DFT results

formula	symmetry	case	functional	max. displacement of host atoms [Å]
Ni5Pt3GeSi3	Pm	neutral vacancy on the Pt sublattice (VPt) (14-fold site), 24-atom supercell	r2SCAN meta-GGA	0.159
AlFeCe3S7	P6_3	neutral vacancy on the S sublattice (VS) (site 1 of 3), 24-atom supercell	DFT (PBEsol)	0.419
Zr8C4O3	C2/m	neutral H interstitial, 30-atom cell	r2SCAN meta-GGA	0.028
Al3In2P4Sb	Cm	neutral interstitial P (P_{i}), 30-atom supercell	r2SCAN meta-GGA	1.019
SnPt6Nb	P4/mmm	neutral H interstitial defect (H_{i}), 32-atom supercell	r2SCAN meta-GGA	0.090
UBC	Cmcm	neutral B vacancy, 24-atom cell	r2SCAN meta-GGA	0.220
Ca5Se4Te	I4/m	neutral H interstitial defect (H_{i}), 30-atom supercell	r2SCAN meta-GGA	0.073
Ni10ScLa	Pmmm	neutral B interstitial defect (B_{i}), 24-atom supercell	r2SCAN meta-GGA	1.653
Hg3Cd3S5Te	P3m1	neutral interstitial Cd (Cd_{i}), 36-atom supercell	r2SCAN meta-GGA	1.982
Zn3Cd2MgS6	Cm	neutral F interstitial defect (F_{i}), 36-atom supercell	r2SCAN meta-GGA	0.386
Al3GaIn2N6	Pm	neutral interstitial N (N_{i}), 24-atom supercell	r2SCAN meta-GGA	0.554
RuYKH6	F-43m	neutral interstitial H (H_{i}), 36-atom supercell	r2SCAN meta-GGA	1.436
IrSc3Y3Te2	P31m	neutral vacancy on the Sc sublattice (VSc), 27-atom supercell	r2SCAN meta-GGA	0.272
AlGa5N6	Pmm2	neutral O interstitial defect (O_{i}), 48-atom supercell	HSE06 hybrid DFT	0.600
cubic FeCsF3	-	neutral H interstitial defect (H_{i}), 35-atom supercell	r2SCAN meta-GGA	0.234
In3TiSc12	P4/mmm	neutral O interstitial defect (O_{i}), 32-atom supercell	r2SCAN meta-GGA	0.119
AlGaCu2O4	Pmma	neutral F interstitial defect (F_{i}), 32-atom supercell	r2SCAN meta-GGA	0.259
GaCaSrSi	Amm2	neutral Si antisite on the Ga site (SiGa), 28-atom supercell	r2SCAN meta-GGA	0.050
InGa6Sb7	P1	neutral Sb vacancy (site 5 of 7), 28-atom cell	r2SCAN meta-GGA	2.931
Y3IrAl3SnGe	P3	neutral C interstitial, 27-atom cell	r2SCAN meta-GGA	0.265
Ga5AlSn	P4/mmm	neutral C interstitial, 28-atom cell	r2SCAN meta-GGA	0.376
KNbO3	Amm2	neutral O interstitial, 30-atom cell	r2SCAN meta-GGA	0.849
Ca5P3H	P6_3/mcm	neutral Ar interstitial defect (Ar_{i}), 36-atom supercell	r2SCAN meta-GGA	1.430
SnAgPd2	P4/mmm	neutral interstitial Pd (Pd_{i}), 32-atom supercell	r2SCAN meta-GGA	0.506